Simulation summary

Br loss from SiBrCH3* to give SiCH3* and Br* on Si-terminated C49-TiSi2(021) (a axis shortest, b axis longest) | r2SCAN+rVV10//rev-vdW-DF2 (remark: the same calculation in rev-vdW-DF2 missed its lab check; the saddle is mainly another motion than the bond's breaking) | energy barrier for the surface reaction from the adsorbed initial state: 0.47 eV
bare Rh(111), surface Rh atom (bonded to 9 Rh, and to Ga of the adsorbate; level with the adsorbate-free surface's top heavy atom; one of 2 alike) beside reacted GaEt3 (split into C2H5Ga (on Rh) and 2 × C2H5 (on Rh)), coverage 1.01 per nm² | RPBE ΔSCF on r2SCAN+rVV10 geometries (remark: its lab check passed, but had no case like this; other products may be lower) | binding energy of the Rh 3d5/2 photoemission line (zero at the Fermi level, calibrated using one measured line): 306.86 eV | ΔE_B(Rh 3d5/2) relative to the substrate line: -0.36 eV
amorphous In-Ga oxide (In:Ga = 1:1), In atom (bonded to 5 O; to 6 O without the defect; 2.72 Å from the defect) at interstitial H (charge +1; as a hydroxyl; nearest metals In at 2.7 Å, In at 2.7 Å, In at 2.7 Å, Ga at 3.0 Å and In at 3.3 Å) | LAK on r2SCAN geometries (remark: such values missed their lab check, which had only other elements; a learned potential made the glass) | ¹¹⁵In quadrupole coupling C_Q (eQV_zz/h): 309 MHz
reaction VO(NH2)2⁺(g) → VO(NH2)⁺(g) + NH2(g) | ωB97M-V//ωB97X-D3(BJ) (remark: not checked against measurements; unsure, as CCSD(T) disagrees) | dissociation energy at 0 K: 3.45 eV
cleavage of hydrogen from surface-bound Si3H8, with SiH3SiH2SiH2 and H both staying adsorbed, on Mo5Si3(110) terminated by silicon | rev-vdW-DF2 (remark: this method missed its lab check; it probably has a faster way to split; no saddle, as the path falls straight to the products; a reactant or product has no intact minimum; further bonds break past the saddle) | apparent barrier along the proposed path, referenced to the gas-phase reactant: -2.01 eV
gas-phase dissociation Ta(OEt) → Ta + OEt | CCSD(T)//ωB97X-D3(BJ) (remark: not checked against measurements; includes a large, rough spin-orbit shift; spin-contaminated; an atom's spin-orbit lowering may be too small; a structure keeps a stray imaginary mode) | bond dissociation energy at 0 K: 4.45 eV
amorphous InGa3Zn2O8 capped with amorphous HfO2, model's 3 Ga atoms bonded to six O in the amorphous InGa3Zn2O8 in a stack | PBEsol on HSE06 geometries (remark: atoms' shifts narrowly missed their lab check; one small model of the interface) | mean initial-state Ga 2p BE shift vs. the mean line inside the a-InGa3Zn2O8: -0.51 eV | lowest initial-state contribution to the gallium 2p chemical shift from the mean peak position inside the amorphous InGa3Zn2O8: -0.63 eV | max initial-state ΔE_B(Ga 2p) relative to the average E_B inside the amorphous InGa3Zn2O8: -0.28 eV
beta-Si3N4, missing Si atom, total magnetic moment 2 μB for q = 0 and 1 μB for q = -1 | DFT (r2SCAN) (remark: from an extrapolated curve; such barriers missed their lab check, and real ones can be far lower) | classical thermal barrier for hole capture from the 1D configuration-coordinate model, starting charge state -1: 0.00 eV | E_b (Marcus), hole capture, q = -1: 0.00 eV